Simulation summary

[PBE+D3(BJ)] BiSb3S2Te4 (space group Cm, no. 8), substitutional indium on the antimony site (InSb) (site 3 of 3), 1 in 9 (remark: doubtful): energy of substitution = -0.5 eV
[MACE-MPA-0 (machine-learned potential)] NiCoSi4 (space group R-3m, no. 166), substitutional manganese on the cobalt site (MnCo), 1 in 4: energy of substitution = 0.9 eV